DFT results

[HSE06 hybrid DFT] Si dangling bond (backed by two C and one O) with added H near the interface of SiO2 on 3C-SiC(001), 0.7 Å into the 3C-SiC from interface 1 (remark: one site in one model; a lower structure may be missing; this method missed its lab check): binding energy (positive if bound) relative to interstitial H 3.5 Å into the 3C-SiC (Fermi level at the VBM of 3C-SiC) = 0.61 eV, binding energy (positive if bound) relative to interstitial H 3.5 Å into the 3C-SiC (Fermi level at mid-gap of 3C-SiC) = 2.83 eV, binding energy (positive if bound) relative to interstitial H 3.5 Å into the 3C-SiC (Fermi level at the CBM of 3C-SiC) = 3.38 eV